Calculated properties

MS-B86bl run on VTaB4 (space group No. 191), in the ScVB4 lattice finished: density of states N(E) averaged over approximately E_F ± 0.2 eV = 0.487 states/eV per atom